Simulation summary

[HSE06] Cu₄Ca₂Te₃Se in Cm, No. 8: calculated Eg (direct) = 1.609 eV
[HSE06+D3(BJ)] YInS3 in Cmc21, on the lattice of ScInS3: calculated Eg (direct) = 2.789 eV
[TPSS] half-Heusler PtTiGe in F4̄3m, No. 216, ε_biax = -1.5% in the (110) plane: calculated Eg (direct) = 1.727 eV
[HSE06] IrCsSe₂ in P3̄m1, No. 164, with the lattice vectors of CsIrS₂: calculated Eg (direct) = 2.260 eV
[HSE06] CrP₂ (chromium diphosphide) in P6₃/mmc, No. 194: calculated Eg (direct) = 0.817 eV, hole effective mass (harmonic mean over directions) = 0.555 m_0
[HSE06] Al₅N₂P₃ in R3m, No. 160, uniaxially strained by -1.6% along [112̄0]: calculated Eg (direct) = 0.428 eV, elastic strain energy = 1.983 meV/atom, uniaxial stress (tension positive) = -2.522 GPa
[revM06] In₂Te₅ (diindium pentatelluride) in I4/m, No. 87: calculated Eg (direct) = 3.225 eV
[HSE06] TiNaKF₆ in P312, No. 149, ε_biax = +1% in the (101̄0) plane: calculated Eg (direct) = 7.310 eV
[r²SCAN] BaLiAs in P6̄m2, No. 187: calculated Eg (direct) = 0.964 eV
[HSE06] MoW₃Se₂Te₆ in P3m1, No. 156, uniaxially strained by +2.4% along [11̄00]: calculated Eg (direct) = 0.472 eV
[GGA-PBEsol] Ga₂CaTe₄ in P4̄2m, No. 111: calculated Eg (direct) = 0.638 eV
[PBEsol+SOC] ZnBeTe₂ in P3m1, No. 156: calculated Eg (direct) = 1.475 eV